DFT results

- TiNb₂Ru₃(10-10) surface (P-3m1), 3.8 Å thick: SevenNet-0 (machine-learned potential) specific surface energy 1.92 J m-2
- Ca₆Al₂O (C2/m): LDA density of states within about 0.4 eV of the Fermi energy 0.738 states/eV per atom
- LiSnBr₃ (Cmc2₁), free-standing 2D crystal, 1-layer-thick film: rev-vdW-DF2 calculated Eg^dir 2.938 eV
- CsK₃Sc₂In₂O₈ (C2/m): r2SCAN average volume per atom 14.9 Å³ per atom
- LaY4Ag (P4/mmm): r2SCAN density of states within about 0.2 eV of the Fermi energy 1.567 states/eV per atom
- TlAsTe₂ (R3m), neutral tellurium vacancy (site 2 of 2), 28-atom supercell, elemental reference states: SevenNet-l3i5 (machine-learned potential) formation enthalpy 0.57 eV
- SrPd4Bi2, (001) film, about 11 Å thick (on the ordered crystal's own axes): PBEsol unit-cell parameter a 11.56 Å, lattice constant b 11.56 Å, avg. NN distance rNN 2.782 Å, vertical distance between the top and bottom atoms 9.069 Å
- B2 NiMn (Pm-3m), aluminum atom occupying a manganese lattice site, 1 in every 16 substituted: r2SCAN density of states within about 0.4 eV of the Fermi energy 0.493 states/eV per atom, spin polarization around the Fermi energy -38.35 %, total magnetization of the cell 72.14 μB, largest on-site spin moment 3.871 μB
- SrCu₁₂ (C2/m), neutral copper vacancy (12-fold site), 26-atom supercell: r²SCAN+rVV10+SOC density of states within about 0.4 eV of the Fermi energy 0.323 states/eV per atom
- Mg₄Pd₂Sn₅ (P2/m): MS1 density of states within about 0.4 eV of the Fermi energy 0.381 states/eV per atom
- RhPtPd₂Ga₂, thin (110)-oriented layer, ~7 Å thick, indexed on the ordered crystal's axes: SG4 calculated Eg 0.00 eV
- MgCu₂SiS₂TeSe (Cm): r2SCAN θD from elastic constants 302.5 K
- Mg₂SeTe(11-20) surface (R-3m), 10.0 Å thick: HISS CBM depth below vacuum 3.84 eV
- FeCoNi2 (Pm): MACE-MPA-0 (machine-learned potential) (remark: doubtful: it relaxed to a cell whose proportions differ from the given one's by over 8%) formation enthalpy -0.01 eV/atom
- Ti₅ZnGa₂(100) surface (I4/mmm), 7.9 Å thick: HSE06 E_vac − EF 3.99 eV
- paramontroseite VO2 (Pnma), Zr substituting for V, 1 in 8: r2SCAN spin polarization around the Fermi energy 99.27 %, total magnetization of the cell 7 μB
- Hf₂Zr₂NbS₁₀ (P3m1), neutral sulfur vacancy (site 8 of 10), 45-atom supercell, elemental reference states: HSE06+D3(BJ) (remark: doubtful: it includes the strain energy of another functional's geometry) formation enthalpy 4.36 eV
- BaLaAu₄, thin (11-20)-oriented layer, thickness ≈ 7 Å, indices referred to the ordered cell, Ag substituted for the outermost Au: PBEsol (remark: doubtful) density of states within about 0.2 eV of the Fermi energy 0.599 states/eV per atom
- V5Ge (Cmmm), (010) surface, 6.1 Å film: HSE06 E_vac − EF 4.88 eV
- Y₆ScGaN₈ (R-3m), neutral nitrogen vacancy (site 4 of 4), 48-atom supercell: r2SCAN avg. 1NN radial relaxation around the defect (+ outward, − inward) 0.093 Å, maximum host-atom displacement 0.094 Å
- Sc₃Pd₂Al₃Si(10-10) surface (P-62m), 18.4 Å thick: r²SCAN+SOC specific surface energy 1.61 J m-2
- Chevrel-phase NaMo₆Se₈, sulfur atom occupying a selenium lattice site (next to 4 Mo), 1 in every 16 substituted: PBEsol density of states within about 0.4 eV of the Fermi energy 0.556 states/eV per atom
- Rb₂PdH₂(001) surface (I4/mmm), 19.0 Å thick: r²SCAN+rVV10+SOC CBM depth below vacuum 0.51 eV
- MgZrAg(101) surface (P4/nmm), 12.6 Å thick: LDA density of states within about 0.2 eV of the Fermi energy 0.635 states/eV per atom
- HfNbO₄ (P-42₁m), neutral oxygen vacancy (next to 2 Hf and 1 Nb), 24-atom supercell, elemental reference states: r²SCAN+D3(BJ) (remark: doubtful: it includes the strain energy of another functional's geometry) formation enthalpy 6.43 eV
- YBiO₃(0001) surface (R-3), 4.9 Å thick: r2SCAN CBM depth below vacuum 0.86 eV
- Mo (Im-3m), Ag substituting for Mo, 1 in 32: MS1 density of states within about 0.4 eV of the Fermi energy 0.625 states/eV per atom
- Y₂ZnAl (P4/mmm), neutral yttrium vacancy, 32-atom supercell: vdW-DF2 density of states within about 0.4 eV of the Fermi energy 0.742 states/eV per atom
- Ta₆V₇(10-11) surface (R-3m), 4.3 Å thick: HSE06 density of states within about 0.2 eV of the Fermi energy 0.935 states/eV per atom
- WO₃ (tungsten trioxide) (P-42₁m), lithium atom occupying a tungsten lattice site, 1 in every 8 substituted: r2SCAN substitution energy 9.05 eV
- PtCoO₂ (R-3m), tin atom occupying a cobalt lattice site, 1 in every 7 substituted: BLYP density of states within about 0.4 eV of the Fermi energy 0.371 states/eV per atom
- Mg₄CoIr₃Sn₄ (I-42m): MACE-MPA-0 (machine-learned potential) Voigt–Reuss–Hill shear modulus 23.29 GPa, aggregate Young's modulus Y (VRH) 63.56 GPa, largest normal-mode wavenumber at the simulation cell's Brillouin-zone center 239.5 cm-1, ΔH_mix relative to MgCoSn (P4/nmm) and MgIrSn (P4/nmm) 0.475 meV per atom, ν (Hill average) 0.364